First-principles data

r2SCAN meta-GGA run on DyPd7Au4 in #2 finished: shear modulus = 45 GPa, Young's modulus (Y) = 124 GPa
r²SCAN+rVV10 run on Ru11TcO48 in #1 finished: shear modulus = 11 GPa, Young's modulus (Y) = 28 GPa
r2SCAN meta-GGA run on HfTiCu in P4/nmm finished: shear modulus = 60 GPa, Young's modulus (Y) = 156 GPa
r²SCAN+rVV10 run on trechmannite (AgAsS2) finished: shear modulus = 16 GPa, Young's modulus (Y) = 41 GPa
r2SCAN meta-GGA run on Mn2Co4GaGe in #166 finished: shear modulus = 108 GPa, Young's modulus (Y) = 275 GPa
r²SCAN+U run on SrMg24Zn3Ni4O32 in #139 finished: shear modulus = 115 GPa, Young's modulus (Y) = 281 GPa
r2SCAN meta-GGA run on Ag8Cu8Hg8Ge7VS32 in #82 finished: shear modulus = 21 GPa, Young's modulus (Y) = 57 GPa
r2SCAN meta-GGA run on Sc2CSb in P63/mmc finished: shear modulus = 62 GPa, Young's modulus (Y) = 157 GPa
DFT (PBEsol) run on ZrAl4C4 in #164 finished: shear modulus = 121 GPa, Young's modulus (Y) = 297 GPa
r2SCAN meta-GGA run on PtAg5 in #164 finished: shear modulus = 39 GPa, Young's modulus (Y) = 106 GPa
r²SCAN+rVV10 run on BaSeO4 in Pnma finished: shear modulus = 20 GPa, Young's modulus (Y) = 53 GPa
r2SCAN meta-GGA run on Hf2CoCuSn2 in I-42d finished: shear modulus = 81 GPa, Young's modulus (Y) = 201 GPa
r²SCAN+rVV10 run on BaDyCuTe3 in #63 finished: shear modulus = 22 GPa, Young's modulus (Y) = 56 GPa
r2SCAN meta-GGA run on ThRhIn in #189 finished: shear modulus = 36 GPa, Young's modulus (Y) = 97 GPa
r2SCAN meta-GGA run on Sr2Ca2Bi2O in I4/mmm finished: shear modulus = 32 GPa, Young's modulus (Y) = 78 GPa
r²SCAN+rVV10 run on AcIr2In2 in #139 finished: shear modulus = 24 GPa, Young's modulus (Y) = 69 GPa